crystal, system, method, remark, electronic reaction energy [eV], reaction free energy with each gas at 1 bar (200 °C) [eV], reaction free energy with each gas at 1 bar (300 °C) [eV], reaction free energy with each gas at 1 bar (400 °C) [eV]
reaction 6 Ir(s) + Si2H6(g) → 2 Ir3Si(s) + 3 H2(g), -, r2SCAN+rVV10//rev-vdW-DF2, not checked against measurements, -3.64, -4.63, -4.82, -5.00
reaction 1/2 [RuF5]2(g) + 5/3 SiH3CH3(g) → Ru(s) + 5/3 SiF3CH3(g) + 5/2 H2(g), -, r2SCAN+rVV10//rev-vdW-DF2, "this method missed its lab check, putting depositions too far uphill", -10.26, -11.39, -11.61, -11.83
the reaction PtF6(g) + 5/4 Si2H6(g) → PtSi(s) + 3/2 SiF4(g) + 15/4 H2(g), -, r2SCAN+rVV10//rev-vdW-DF2, "this method missed its lab check, putting depositions too far uphill", -18.78, -20.25, -20.53, -20.82
the reaction Rh(acac)(cod)(g) + 11 (CH3)2NNH2(g) → Rh(s) + 11 CH3NCH2(g) + 11 HCN(g) + 2 CO(g) + 41/2 H2(g), "acac: acetylacetonate, cod: 1,5-cyclooctadiene", r2SCAN+rVV10//rev-vdW-DF2, "this method missed its lab check, putting depositions too far uphill", 27.56, -1.13, -5.86, -10.66